First-principles data

| Formula | Symmetry | Method | Result |
|---|---|---|---|
| Ba3Ca2Mg2Au4 | P-3m1 | r²SCAN | resistivity times mean free path along worst axis 36.4 ×10⁻¹⁶ Ω m² |
| MgZn2-type Os2Gd | - | r²SCAN | resistivity times mean free path along worst axis 14.0 ×10⁻¹⁶ Ω m²; spin polarisation of current 0.0 % |
| ZrTi2 | Cmcm | r²SCAN | resistivity times mean free path along worst axis 23.8 ×10⁻¹⁶ Ω m² |
| rhombohedral Au3Pd3Y | R-3 | r²SCAN | resistivity times mean free path along worst axis 20.1 ×10⁻¹⁶ Ω m² |
| Ba6ZnGa3 | P21/m | r²SCAN | resistivity times mean free path along worst axis 79.8 ×10⁻¹⁶ Ω m² |
| Sc2HfZn5 | I4/mmm | r²SCAN | resistivity times mean free path along worst axis 24.8 ×10⁻¹⁶ Ω m²; spin polarisation of current -16 % |
| Pt4GeSi3 | Pm | r²SCAN | resistivity times mean free path along worst axis 21.6 ×10⁻¹⁶ Ω m² |
| LiLaEuS3 | C2/m | r²SCAN | resistivity times mean free path along worst axis 498 ×10⁻¹⁶ Ω m² |
| orthorhombic BiPd5Mg2 | Pbam | r²SCAN | resistivity times mean free path along worst axis 24.1 ×10⁻¹⁶ Ω m² |
| tetragonal In8CoSc2 | P4/mmm | r²SCAN | resistivity times mean free path along worst axis 30.2 ×10⁻¹⁶ Ω m² |
| hexagonal Bi2In6Rh | P-62m | r2SCAN+rVV10 | resistivity times mean free path along worst axis 16.5 ×10⁻¹⁶ Ω m² |
| trigonal Ga2MnTa3C2 | P3m1 | r²SCAN | resistivity times mean free path along worst axis 34.9 ×10⁻¹⁶ Ω m²; spin polarisation of current -22 % |